Calculated properties

* zinc-blende SiGe (F-43m), Fe on Si's site, an ordered alloy, net spin 4 μB at charge 0 and 5 μB at charge -1: DFT-HSE06 (remark: the spin is unsure) mass-weighted displacement ΔQ between the charge states (0/-1) 1.25 amu^½ Å, largest displacement of an atom between the charge states (0/-1) 0.06 Å
* HF adsorbed on hydroxylated tetragonal SrTiO3(001), SrO-ended, with 3.3 OH that bridge two Sr and 3.3 lattice OH per nm², coverage 0.83 per nm², reacted: split into F (on Sr) and H (on O), 1 F-H bond opened: HSE06-D3//r²SCAN+rVV10 (remark: not checked against measurements; the real surface's reconstruction is left out; the surface is metastable, as it has a lower form) reactive adsorption energy from the gas (negative if exothermic) -1.82 eV